First-principles data

Formula  System  Method  Remark  CTL (0/-1) referenced to the valence band edge, cell volume changed hydrostatically by +1.5% [eV]  ε(0/-1) − E_VBM at +2% (001) biaxial strain, lowest-energy orientation [eV]
zinc-blende GaAs  Mg_Ga-O_As associate, in its lowest form at each charge  hybrid DFT (HSE06)  a charge isn't stable at this strain  1.248  1.099